First-principles data

NpNi in Fd-3m was studied in r²SCAN, where its nearest-neighbour Ni–Ni distance equals 2.69 Å and its nearest-neighbour Np–Np distance equals 2.69 Å. tetragonal Sc2AlSi2 in P4/mbm was studied in r²SCAN, where its nearest-neighbour Si–Si distance equals 2.35 Å, its NN Al–Si separation equals 2.60 Å and its NN Sc–Si separation equals 2.72 Å. Within r²SCAN, orthorhombic YFe2Al in Pmma is found to have a nearest-neighbour Fe–Fe distance of 2.44 Å, a NN Fe–Al separation of 2.56 Å and a NN Y–Fe separation of 2.85 Å. Within r2SCAN+rVV10, tetragonal Ba2MgAu4Sb3 in P-4m2 is found to have a NN Au–Sb separation of 2.73 Å, a NN Mg–Au separation of 2.78 Å and a NN Ba–Sb separation of 3.56 Å. Within r2SCAN+rVV10, monoclinic SrGeI4 in C2/m is found to have a NN Ge–I separation of 3.02 Å and a NN Sr–I separation of 3.23 Å. monoclinic Sr2ZnSnN in P2_1/m was studied in r2SCAN+rVV10, where its NN Zn–N separation equals 1.89 Å, its NN Sr–N separation equals 2.54 Å and its NN Zn–Sn separation equals 2.64 Å. Within r²SCAN, Ba2NbOS3 in Immm is found to have a NN Nb–O separation of 2.02 Å, a NN Nb–S separation of 2.48 Å and a NN Ba–S separation of 3.12 Å. tetragonal Rb2TaCl6 in I4/mmm was studied in r2SCAN+rVV10, where its NN Ta–Cl separation equals 2.37 Å and its NN Rb–Cl separation equals 3.48 Å. La4Ni3Cu in Pmm2 was studied in r²SCAN, where its NN Ni–Cu separation equals 2.65 Å, its nearest-neighbour Ni–Ni distance equals 2.72 Å, its NN La–Ni separation equals 2.91 Å and its NN La–Cu separation equals 2.97 Å. Within r²SCAN, cubic Hf4Co7Si6 in Im-3m is found to have a NN Co–Si separation of 2.33 Å and a NN Hf–Co separation of 2.70 Å. trigonal BaMnV2O8 in P-3 was studied in r2SCAN+U, where its NN V–O separation equals 1.65 Å, its NN Mn–O separation equals 1.88 Å and its NN Ba–O separation equals 2.91 Å. Within r²SCAN, orthorhombic RuAu5Zn6 in Cmmm is found to have a NN Ru–Zn separation of 2.64 Å and a NN Au–Zn separation of 2.70 Å. Within r2SCAN+rVV10, monoclinic CH6LiN5O5 in P2_1/c is found to have a NN O–H separation of 0.98 Å, a NN O–N separation of 1.22 Å, a NN C–N separation of 1.32 Å, a nearest-neighbour N–N distance of 1.32 Å and a NN Li–O separation of 1.91 Å. Within r2SCAN+U, rhombohedral CaBi2FeO6 in R3 is found to have a NN Fe–O separation of 1.99 Å, a NN Bi–O separation of 2.27 Å and a NN Ca–O separation of 2.27 Å. Within r²SCAN, orthorhombic La2Au3Ga2 in Cmcm is found to have a NN Au–Ga separation of 2.65 Å, a NN La–Au separation of 3.11 Å and a NN La–Ga separation of 3.19 Å. tetragonal Rb4KCu3F12 in I4/mmm was studied in r²SCAN, where its NN Cu–F separation equals 1.82 Å, its NN K–F separation equals 2.36 Å and its NN Rb–F separation equals 2.99 Å. Within r2SCAN+rVV10, orthorhombic ThTeS in Pnma is found to have a NN Th–S separation of 2.85 Å and a NN Th–Te separation of 3.27 Å. rhombohedral Ag3PdF8 in R-3m was studied in r²SCAN, where its NN Pd–F separation equals 1.94 Å and its NN Ag–F separation equals 2.17 Å. monoclinic NaCrW2O8 in P2/c was studied in r2SCAN+U, where its NN W–O separation equals 1.72 Å, its NN Cr–O separation equals 1.96 Å and its NN Na–O separation equals 2.33 Å. monoclinic AsIO5 in Cc was studied in r²SCAN, where its NN As–O separation equals 1.68 Å and its NN I–O separation equals 1.75 Å. Within r2SCAN+rVV10, monoclinic NiCoSe4 in C2/m is found to have a NN Co–Se separation of 2.35 Å and a NN Ni–Se separation of 2.37 Å. Within r2SCAN+U+rVV10, triclinic CrSn2F6 in P-1 is found to have a NN Cr–F separation of 1.95 Å and a NN Sn–F separation of 2.12 Å. Within r²SCAN, CaSc3Pt8 in R3m is found to have a nearest-neighbour Pt–Pt distance of 2.63 Å, a NN Sc–Pt separation of 3.04 Å and a NN Ca–Pt separation of 3.11 Å. orthorhombic Ca2GaSi in Amm2 was studied in r²SCAN, where its NN Ga–Si separation equals 2.53 Å, its NN Ca–Si separation equals 3.12 Å and its NN Ca–Ga separation equals 3.13 Å.